## MgCdInBi (Pmmm), uniaxial strain ∥ [001]: -2.4%, transverse dimensions constant
mBEEF results
average DOS within approximately ±0.2 eV of the Fermi level: 0.380 states/eV per atom
avg. Fermi velocity vF: 9.925 10⁵ m/s

## Na3HF2 (P-3m1)
DFT (PBEsol) results
remark: doubtful
hole effective mass (harmonic mean over directions): 1.736 mₑ

## ordered Ga0.25Al0.75N (P-4m2), -3.6% (001) biaxial strain
rSCAN results
total energy per atom referenced to zero strain: 27.46 meV atom⁻¹
mean in-plane stress σ∥ (positive = tensile): -12.26 GPa

## InAu2Sb (Pm), +1.5% uniaxial strain along [010]
HSEsol+SOC results
remark: doubtful: it relaxed to a cell whose proportions differ from the given one's by over 8%
average DOS within approximately ±0.2 eV of the Fermi level: 0.335 states/eV per atom
avg. Fermi velocity vF: 10.02 10⁵ m/s
total energy per atom referenced to zero strain: 0.428 meV atom⁻¹
applied uniaxial stress (σ > 0 for tension): 0.283 GPa